## the first transition state in the aqueous cleavage of the Si-O bond of Si(CH=CH2)(OH)2-OSiH3 (a cluster model of a low-k film or a silane's monolayer) by water (helped by H3PO4), 3 further explicit waters, etchant at 1 mol/L, associative path; at this point: Si-O forms
ωB97M-V/SMD//B3LYP-D4 results
WBI of the Si–O bond to the leaving group: 0.66
partial charge on the central Si from IAO population analysis: 1.78 e
partial charge on the leaving oxygen from intrinsic atomic orbital analysis: -1.02 e
Si-O Wiberg bond order (forming bond): 0.22

## fourth transition state in the aqueous cleavage of the Si-O bond of SiF2-O in the ring SiF2O(SiH2O)3 (a cluster model of SiO2) by F⁻, 3 further explicit waters, etchant at 1 mol/L, associative path; at this point: Si-O breaks
ωB97M-V/SMD//B3LYP-D4 results
WBI of the Si–O bond to the leaving group: 0.03
partial charge on the central Si from IAO population analysis: 1.99 e
partial charge on the leaving oxygen from intrinsic atomic orbital analysis: -0.92 e

## TS3 for Si–O bond cleavage in Si(OSiH3)3-OH (SiO2 cluster model) by aqueous HF2⁻, 3 further explicit waters, etchant at 1 mol/L, associative path; at this point: Si-O breaks
ωB97M-V/SMD//B3LYP-D4 results
WBI of the Si–O bond to the leaving group: 0.20
partial charge on the central Si from IAO population analysis: 1.95 e
partial charge on the leaving oxygen from intrinsic atomic orbital analysis: -0.76 e

## first transition state in the aqueous cleavage of the Si-O bond of Si(OSiH3)2(OCH3)-OSiH3 (a cluster model of SiO2) by acid hydrolysis with H3O⁺, 3 further explicit waters, etchant at 1 mol/L, associative path; at this point: Si-O forms and 2 H transfers
ωB97M-V/SMD//B3LYP-D4 results
WBI of the Si–O bond to the leaving group: 0.73
partial charge on the central Si from IAO population analysis: 1.88 e
partial charge on the leaving oxygen from intrinsic atomic orbital analysis: -1.01 e
Si-O Wiberg bond order (forming bond): 0.39

## the third transition state in the aqueous cleavage of the Si-O bond of Si(OSi(OH)3)2F-OSi(OH)3 (a cluster model of SiO2) by water, 3 further explicit waters, in pure water, associative path; at this point: H transfer
ωB97M-V/SMD//B3LYP-D4 results
WBI of the Si–O bond to the leaving group: 0.42
partial charge on the central Si from IAO population analysis: 1.93 e
partial charge on the leaving oxygen from intrinsic atomic orbital analysis: -0.92 e

## 2nd intermediate of Si-O scission in SiO2 wet etching (etchant HF, water solvent, cluster model Si(OH)3-OSiH3), 1 further explicit water, etchant at 1 mol/L, associative path; at this point: adduct
ωB97M-V/SMD//B3LYP-D4 results
WBI of the Si–O bond to the leaving group: 0.36
partial charge on the central Si from IAO population analysis: 1.93 e
partial charge on the leaving oxygen from intrinsic atomic orbital analysis: -0.84 e
Wiberg bond order of the new Si–F bond: 0.52

## the first transition state in the aqueous cleavage of the Si-O bond of SiF2-O in the ring SiF2O(SiH2O)4 (a cluster model of SiO2) by acid hydrolysis with H3O⁺, 3 further explicit waters, etchant at 1 mol/L, associative path; at this point: Si-O forms
ωB97M-V/SMD//B3LYP-D4 results
WBI of the Si–O bond to the leaving group: 0.70
partial charge on the central Si from IAO population analysis: 2.02 e
partial charge on the leaving oxygen from intrinsic atomic orbital analysis: -1.00 e
Si-O Wiberg bond order (forming bond): 0.19

## the second transition state in the aqueous cleavage of the Si-O bond of Si(OH)2F-OSiH3 (a cluster model of SiO2) by acid hydrolysis with H3O⁺, 4 further explicit waters, etchant at 1 mol/L, associative path; at this point: H transfer
ωB97M-V/SMD//B3LYP-D4 results
WBI of the Si–O bond to the leaving group: 0.69
partial charge on the central Si from IAO population analysis: 1.93 e
partial charge on the leaving oxygen from intrinsic atomic orbital analysis: -1.03 e